First-principles data

Ni replacing W in SrWO₄ (C2/c) (1 in every 4 substituted) was studied in AM05+U, where its cell spin magnetic moment equals 4.001 μB and its largest atomic spin magnetic moment equals 1.457 μB.
Within DFT (r2SCAN), Au replacing Mg in rock-salt MgSe (Fm-3m) (1 in every 16 substituted) is found to have a lattice constant a of 5.480 Å, an average bond length at the dopant site (6 nearest neighbors) of 2.766 Å and a change in average atomic volume of 0.462 %.
The (10-11) surface plane of CaPt₆B₂ (P6/mmm) (14.4 Å thick layer) was studied in hybrid DFT (HSE06), where its theoretical band gap equals 0.00 eV.
Within hybrid DFT (HSE06), the (110) surface of Sc3Ru2Co (P4/mmm) (8.9 Å film) is found to have an electronic DOS in a window of about ±0.2 eV centered on the Fermi energy of 0.610 states/eV per atom.
Ni replacing Ge in inverse Heusler Mn₂CoGe (F-43m) (1 in every 8 substituted) was studied in DFT (r2SCAN), where its cell spin magnetic moment equals 68.03 μB and its largest atomic spin magnetic moment equals 3.679 μB.
Within hybrid DFT (HSE06), the (110) surface plane of Ti₄TaAl₅ (P4/mmm) (7.9 Å thick layer) is found to have an electronic DOS in a window of about ±0.2 eV centered on the Fermi energy of 0.654 states/eV per atom.
Within DFT (r2SCAN), the (101) surface plane of Sc₃Pt₂In (P4/mmm) (9.4 Å thick layer) is found to have an electronic DOS in a window of about ±0.2 eV centered on the Fermi energy of 0.628 states/eV per atom.
Within optB88-vdW, a neutral N interstitial in Cu5Si2S7 (C2) (28-atom cell) is found to have an electronic DOS in a window of about ±0.4 eV centered on the Fermi energy of 0.385 states/eV per atom.
The (10-11) surface of Co4Cu (R-3m) (6.4 Å film) was studied in DFT (r2SCAN), where its electronic DOS in a window of about ±0.2 eV centered on the Fermi energy equals 0.756 states/eV per atom, its DOS spin polarization near E_F equals -62.26 % and its largest atomic spin magnetic moment equals 2.087 μB.
Cu substituting for Pd (12-fold site) in YPd5Si (P4/mmm) (1 in 20) was studied in PET-OMat-S (machine-learned potential), where its substitution energy equals 0.98 eV.
Pd replacing Ru (site 1 of 3) in Sc₆Ru₅Fe (C2/m) (1 in every 10 substituted) was studied in hybrid DFT (HSE06) (remark: doubtful: it includes the strain energy of another functional's geometry), where its substitution energy equals -1.22 eV.
Within DFT (r2SCAN), ZrTa₂C₃ (C2/c) is found to have a lattice constant a of 5.562 Å, a b of 9.624 Å and a cell length c of 5.550 Å.
A sheet of beta-InSe (P63/mmc) (2 layers) was studied in r²SCAN+rVV10, where its hole conductivity effective mass (directional harmonic mean) equals 2.969 m₀.
The (101) surface plane of Nb₄WSi₃ (I4/mcm) (6.7 Å thick layer) was studied in PET-OMat-S (machine-learned potential), where its surface formation energy equals 2.26 J m-2.
A neutral Pd-site vacancy (12-fold site) in La₂Pd₅Ge₂ (P4/mmm) (36 atoms per supercell, pure elements as reference) was studied in DFT (r2SCAN), where its E_f equals 1.06 eV.
The (100) surface plane of H₂V₂O₅ (C2/m) (11.9 Å thick layer) was studied in hybrid DFT (HSE06) (remark: doubtful), where its conduction band minimum below the vacuum level equals 6.25 eV.